| compound | space group | case | functional | remark | result |
|---|---|---|---|---|---|
| HfZr2N4 | Cmcm | - | hybrid DFT (HSE06) | - | computed least direct gap 0.97 eV; computed band gap with spin-orbit coupling 0.72 eV |
| Bi2Si3O9 (0001) surface | P63/m | - | DFT (r2SCAN) | - | ionization potential 4.85 eV |
| Pr3Al3V2O12 | Ia-3d | - | hybrid DFT (HSE06) | - | formation energy -3.22 eV/atom |
| ZrIr | P21/m | - | DFT (r2SCAN) | - | shear modulus 55 GPa; Young's modulus 151 GPa |
| TlMg7Zn6Te7Se7 | R3 | (02-21) surface | DFT (r2SCAN) | may be polar | surface energy 0.41 J/m2 |
| SnGe2S3 | Pnma | - | hybrid DFT (HSE06) | - | computed least direct gap 1.52 eV; computed band gap with spin-orbit coupling 1.17 eV |
| Ni6Mo2Sb2O17 (0001) surface | R32 | - | HSE06, as a correction to r2SCAN+U+rVV10 | - | ionisation energy by HSE06 9.53 eV; electron affinity by HSE06 at the most stable face 5.53 eV |
| Ti2O3 (dititanium trioxide) | Immm | start: HSE06 | spin-polarised G0W0 from HSE06 (with PBEsol+U's spin-orbit coupling added) | - | band gap by G0W0 from HSE06 with spin-orbit coupling 2.02 eV; splitting of the conduction edge between the spins by G0W0 from HSE06 with spin-orbit coupling 0.00 eV; margin from the conduction edge up to the lowest empty d level by G0W0 from HSE06 with spin-orbit coupling 0.00 eV |
| ordered InGa0.5Al0.5O3 | P-1 | - | DFT (r2SCAN) | - | formation energy -2.26 eV/atom |
| MoP (molybdenum monophosphide) | P-6m2 | (30-31) facet | DFT (r2SCAN) | - | surface energy 2.29 J/m2 |
| K3Gd3O5NH | Cmc21 | (001) surface | DFT (r2SCAN) | may be polar | surface energy 0.61 J/m2 |
| GdNi4Al | Cmmm | - | DFT (r2SCAN) | - | computed band gap 0.00 eV |